Computed values

compound & symmetry & method & energy of formation [eV per atom] \\
\hline
PbB$_{2}$O$_{3}$F$_{2}$ & P31m & rev-vdW-DF2 & -2.51 \\